Simulation summary

formula & symmetry & method & remark & frequency of the most unstable phonon mode [1/cm] & max. phonon frequency [1/cm] & maximum longitudinal phonon frequency at the Gamma point [1/cm] \\
\hline
norsethite barium magnesium carbonate & R-3m & r²SCAN & has imaginary modes & -69 & 1582 & 1582 \\
Rb$_{3}$IO$_{5}$ & Cmcm & r²SCAN & has imaginary modes & -31 & 781 & 781 \\